DFT results

Zr₂CaN₃ (I4/mmm) by GGA-PBEsol -> bulk modulus 215 GPa
Na₂RbPO₄ (I4̄2m) by r²SCAN -> bulk modulus 52 GPa
PdIr₄RhMn₅ (I4mm) by r²SCAN -> bulk modulus 208 GPa
Ti₄C₂O (C2/m) by r²SCAN -> bulk modulus 193 GPa
GaMg₂Sr₂LiN₄ (P2₁/m) by r²SCAN -> bulk modulus 99 GPa
Ga₂AgZr₇ (P4/mmm) by GGA-PBEsol -> bulk modulus 110 GPa
ZrHfC₂ (R3̄m) by r²SCAN -> bulk modulus 238 GPa
Mg2PtSi (P63/mmc) by r²SCAN -> bulk modulus 108 GPa
KCuZrTeSe2 (P21/m) by r²SCAN -> bulk modulus 32 GPa
Rh₃SrO₆ (C2/m) by r²SCAN -> bulk modulus 108 GPa
SbAsSeS₂ (P2₁) by r2SCAN+D4 -> bulk modulus 18 GPa
TmNdO₂Te (I4mm) by r²SCAN -> bulk modulus 84 GPa